| Compound | Space group | Case | Functional | Em (Na vacancy, 3D) [eV] |
|---|---|---|---|---|
| Na₅InO₄ | Pmmn, No. 59 | ion: Na, by: vacancy, directions: 3 | r2SCAN (on a learned potential's structures, which DFT didn't relax again where its forces were small, with any size correction from that potential's own relaxations) | 0.41 |